Calculated properties

| Crystal | Symmetry | Case | Theory | Result |
|---|---|---|---|---|
| AgTmSe2 | R-3m | - | DFT (PBEsol) | electronic DOS in a window of about ±0.2 eV centered on the Fermi energy 2.431 states/eV per atom; average band velocity magnitude at EF 0.814 10⁵ m/s; spin polarisation near the Fermi level -81.94 %; largest on-site spin moment 1.488 Bohr magnetons |
| c-BN | - | biaxially strained by +2% in the (111) plane, cell otherwise fixed | GFN1-xTB (tight binding) | strain energy per atom 14.92 meV atom⁻¹; average in-plane normal stress (+ tensile, − compressive) 19.40 GPa |
| Sc2Pt6B | Fm-3m | - | DFT-LDA | C11 283.1 GPa; C12 213.2 GPa; C44 -86.64 GPa |
| InOBr | Pmmn | - | r²SCAN+D3(BJ) | G_VRH 22.29 GPa; E_VRH 55.67 GPa; Poisson's ratio (Voigt–Reuss–Hill average) 0.249 |